First-principles data

With PBEsol ΔSCF on r²SCAN+rVV10 geometries, we obtain for a Si atom (in Cl5Si2; bonded to 2 Cl and Si, and to F of the surface) of reacted Si2Cl6 (split into Cl5FSi2 (with F from the slab, on Hf) and Cl (on Hf)) on amorphous HfO2 with 6.7 F per nm² (coverage 0.84 per nm²) (remark: its lab check passed, but had no case like this; one small patch, and a learned potential made the glass; the surface is metastable, as it has a lower form; other products may be lower) a BE(Si 2p3/2) relative to E_vac of the surface prior to adsorption (single-line experimental calibration) of 109.13 eV. With HSE06 ΔSCF on r²SCAN+rVV10 geometries, we obtain for a surface Si atom (bonded to 3 Si, and to Cu of the adsorbate; 0.1 Å below the adsorbate-free surface's top heavy atom) beside the adsorbed product of the step Si-H* + Cu(dmap)2 → Si-Cu(dmap)* + Hdmap (dmap = 1-dimethylamino-2-propoxo) on H-terminated Si(100)-(2×1) (one H per dimer atom) (coverage 0.85 × 10¹⁴ cm⁻²) (remark: its lab check passed, but had no case like this; the product may have lower forms) a BE(Si 2p3/2) relative to E_vac of the surface prior to adsorption (single-line experimental calibration) of 103.74 eV and a Si 2p3/2 core-level shift with respect to the substrate line of -0.17 eV. Calculations on a surface Si atom (bonded to 4 Ti and 2 Si, and to 2 C and Co of the adsorbate; level with the adsorbate-free surface's top heavy atom) beside intact adsorbed dicobalt hexacarbonyl tert-butylacetylene on bare C54-phase TiSi₂(001) (coverage 0.64 × 10¹⁴ cm⁻²) with r²SCAN ΔSCF on r²SCAN+rVV10 geometries (remark: its lab check passed, but had no case like this; the thin slab distorts; the surface is metastable, as it has a lower form; partly dissociated, with a bond stretched by over 18%) yield a Si 2p3/2 binding energy (referenced to the Fermi level, calibrated to one measured line) of 99.68 eV, a Si 2p3/2 core-level shift with respect to the substrate line of 0.70 eV, an initial-state part of BE(Si 2p3/2) − BE(substrate Si 2p3/2) of 0.64 eV and a Si 2p3/2 core-level shift from the substrate line (final-state part only) of 0.06 eV. With PBEsol ΔSCF on r²SCAN+rVV10 geometries, we obtain for a surface Si atom (bonded to 3 N, and to C of the adsorbate; 0.5 Å above the adsorbate-free surface's top heavy atom; one of 2 alike) beside reacted AlMe3 (split into CH3Al (on N) and 2 × CH3 (on Si)) on bare (101̄0) face of beta-Si₃N₄ (coverage 0.76 × 10¹⁴ cm⁻²) (remark: its lab check passed, but had no case like this; other products may be lower) a BE(Si 2p3/2) relative to E_vac of the surface prior to adsorption (single-line experimental calibration) of 107.43 eV and a Si 2p3/2 core-level shift with respect to the substrate line of 0.16 eV. With r²SCAN ΔSCF on r²SCAN+rVV10 geometries, we obtain for a surface Si atom (bonded to H and 3 C; level with the adsorbate-free surface's top heavy atom) beside reacted SiH4 (split into SiH3 (on C) and H (on Si)) on 4H-SiC slab with a bare (112̄0) face (coverage 0.93 × 10¹⁴ cm⁻²) (remark: its lab check passed, but had no case like this; other products may be lower) a BE(Si 2p3/2) relative to E_vac of the surface prior to adsorption (single-line experimental calibration) of 105.38 eV, a Si 2p3/2 core-level shift with respect to the substrate line of -0.15 eV, an initial-state part of BE(Si 2p3/2) − BE(substrate Si 2p3/2) of -0.44 eV and a Si 2p3/2 core-level shift from the substrate line (final-state part only) of 0.29 eV. With HSE06 ΔSCF on r²SCAN+rVV10 geometries, we obtain for a surface Si atom (bonded to 3 O, and to N of the adsorbate; 1.7 Å below the adsorbate-free surface's top heavy atom) beside adsorbed atomic N on amorphous SiO₂ with a surface OH density of 4.1 nm⁻² (coverage 0.69 × 10¹⁴ cm⁻²) (remark: its lab check passed, but had no case like this; one small patch, and a learned potential made the glass; the surface is metastable, as it has a lower form; a bond of the surface opens) a BE(Si 2p3/2) relative to E_vac of the surface prior to adsorption (single-line experimental calibration) of 108.67 eV and a Si 2p3/2 core-level shift with respect to the substrate line of -0.24 eV. Calculations on a Si atom (bonded to 3 C and Cl) of intact adsorbed SiMe3Cl on bare α-Al2O3(1-102) (coverage 0.82 per nm²) with HSE06 ΔSCF on r²SCAN+rVV10 geometries (remark: its lab check passed, but had no case like this; at best metastable, as a reacted form is lower) yield a BE(Si 2p3/2) relative to E_vac of the surface prior to adsorption (single-line experimental calibration) of 106.98 eV.